DFT results

- ScRhSnAl4 (P4/mmm), cell parameters taken from ScRhGaAl4: PET-OMat-S (machine-learned potential) compression modulus 123 GPa
- Fe3Co5Pd2 (P3m1): PET-OMat-S (machine-learned potential) compression modulus 71 GPa
- SnGe2SeTe2 (Cm): DFT-PBEsol mean atomic volume 26.4 Å3/atom
- Co2Pd2Fe3 (I4mm): DFT-PBEsol density of states within about 0.2 eV of the Fermi energy 0.664 states/eV per atom, spin polarisation near the Fermi level -51.97 %, max. atomic spin moment ms 2.837 μ_B
- Y2BiS2 (I4/mmm): revTPSS density of states within about 0.2 eV of the Fermi energy 0.430 states/eV per atom
- Sc2InS (R-3m): hybrid DFT (HSE06) density of states within about 0.2 eV of the Fermi energy 0.398 states/eV per atom, ⟨vF⟩ 4.560 10⁵ m/s
- Sr2Rh4CuSb3 (P-4m2): vdW-DF-C09 density of states within about 0.2 eV of the Fermi energy 0.718 states/eV per atom
- Ta2WSi3C6 (P3m1): optB86b-vdW mean atomic volume 12.1 Å3/atom
- C3H5ClN2Se (P2_1/c): DFT (LDA) (remark: doubtful) electron band mass 2.54 m_0
- Pb2FeTaO6 (P4/mmm), (110) plane strained biaxially by -2.4%: PBEsol+DMFT (remark: not the ground state) calculated band-gap energy 0.00 eV
- Ta3VAu2 (P1): DFT-PBEsol E_form -0.07 eV per atom
- Cu2MnSiS3Se (Cm): MACE-MPA-0 (machine-learned potential) (remark: without LO-TO splitting) highest-frequency Γ mode without LO–TO splitting 435 cm⁻¹
- La4Si2O (I4/mmm): DFT-PBEsol density of states within about 0.2 eV of the Fermi energy 0.931 states/eV per atom
- Ta3Mn7FeAl (P3m1): SOGGA density of states within about 0.4 eV of the Fermi energy 1.193 states/eV per atom, spin polarisation near the Fermi level -0.01 %, max. atomic spin moment ms 0.630 μ_B
- Pd5Ag2Te (I4mm), uniaxial [001] strain of -1.2%: DFT (LDA) density of states within about 0.2 eV of the Fermi energy 0.475 states/eV per atom
- La2NiCd4Ge2 (I4/mmm), cell parameters taken from La2NiAl4Ge2: DFT-PBEsol calculated band-gap energy 0.00 eV
- Fe2Co3Pt2Ni (Pmm2): DFT (r2SCAN) E_form -0.15 eV per atom
- CuBC4N4 (P-43m): DFT-PBEsol mean atomic volume 15.6 Å3/atom
- ZnCN2 (P6_3/mmc): PET-MAD-S 1.6 (machine-learned potential) elastic stiffness c44 17.37 GPa, VRH Poisson's ratio 0.361
- Cu6Si (R-3m): DFT (LDA) density of states within about 0.2 eV of the Fermi energy 0.279 states/eV per atom
- MoNbCN (P4/mmm): PET-OMat-S (machine-learned potential) elastic stiffness c44 97.43 GPa, maximum zone-centre vibrational frequency of the computational cell 575.1 cm⁻¹, VRH Poisson's ratio 0.316, polycrystalline P-wave velocity 7.482 km s⁻¹, polycrystalline shear wave velocity 3.878 km s⁻¹, Debye temperature (elastic) 584.8 K
- C4H5N3O2 (P1): HSE12 calculated minimum direct band gap 3.589 eV
- hexagonal WC (P-6m2): hybrid DFT (HSE06) (remark: doubtful: it includes the strain energy of another functional's geometry) ΔE (vs. P4/nmm phase) -506.9 meV/atom
- Ta6FeAl2 (P-62m): DFT (r2SCAN) density of states within about 0.2 eV of the Fermi energy 0.608 states/eV per atom
- AgC4N3 (Ima2), (010)-plane biaxial strain: +1.6%, cell clamped out of plane: LC-ωPBE calculated minimum direct band gap 10.18 eV
- C6N12O16 (P21/c): HSE06+D3 calculated minimum direct band gap 4.206 eV
- InGa6Sb3As4 (R3m): SevenNet-l3i5 (machine-learned potential) lowest ω_opt(Γ) (< 0 if imaginary) 23.15 cm⁻¹
- ZnO (P3m1), (0001) plane strained biaxially by +2.4%: TASK directionally averaged hole effective mass (harmonic mean) 0.803 m_0; vs measured: unstrained ZnO (wurtzite, P63mc): hole mass 0.59 m_e
- ordered ZrSe0.5S0.5 (Aem2): PET-OMat-S (machine-learned potential) compression modulus 77 GPa
- NiAs-type BaO, (11-20) plane strained biaxially by -2.4%: evGW0@r2SCAN calculated minimum direct band gap 3.920 eV, median energy of optical transitions 9.419 eV; vs measured: unstrained BaO (NaCl type, Fm-3m): smallest direct gap 3.98 eV (single crystal, 2 K, direct gap at X point)
- In3AlNAs3 (P3m1), (0001) plane strained biaxially by +2.4%: r2SCAN+SOC mean atomic volume 24.4 Å3/atom
- Sr2TiPbO6 (R3), on the lattice of Sr2ZrPbO6: hybrid DFT (HSE06) calculated band-gap energy 2.81 eV